DFT-r2SCAN predicts that elemental ruthenium [P6₃/mmc] (relaxed (0001)[1-100] shear, constant hydrostatic P = 8 GPa, stress and strain measured from the pressurized state) has a separation of the neighboring ruthenium atoms pulled apart most when sheared to 0% strain of 2.622 Å, a separation of the neighboring ruthenium atoms pulled apart most when sheared to 1.4% strain of 2.640 Å, a separation of the neighboring ruthenium atoms pulled apart most when sheared to 3.5% strain of 2.670 Å, a separation of the neighboring ruthenium atoms pulled apart most when sheared to 7% strain of 2.729 Å, a separation of the neighboring ruthenium atoms pulled apart most when sheared to 10.5% strain of 2.807 Å and a separation of the neighboring ruthenium atoms pulled apart most when sheared to 12.2% strain of 2.856 Å.